{"formula": "rutile germanium dioxide", "case": "rhodium incorporated on the germanium sublattice, charge 0, spin 1/2, about D2h symmetry, nucleus: Ge with 6 O at 1.86 to 1.92 Å, 2.9 Å from the atom with the most spin, mean of 2 alike", "xc": "r2SCAN on HSE06 geometries", "nuclear quadrupole coupling constant CQ of ⁷³Ge [MHz]": -20.6, "net unpaired spin inside the atomic Voronoi polyhedron [electrons]": -0.001}